Simulation summary

optB88-vdW//rev-vdW-DF2 run on CH2 adsorbed on CH3-precovered Ir(211) with 8.2 CH3 per nm², cell cross-section 1.09 nm^2 (remark: the same calculation in rev-vdW-DF2 missed its lab check on clean surfaces; the layer rearranges into a higher form than its reference, and a lower one may exist) finished: formation energy relative to CH4(g) and H2(g) = 1.40 eV, change in adsorbate binding energy from the clean surface (positive = weakened, negative = strengthened) = 1.30 eV